DFT (PBEsol) predicts that MoSi2-type Au₂Al (-1% uniaxial strain along [001]) has a mean transverse strain of 0.462 %.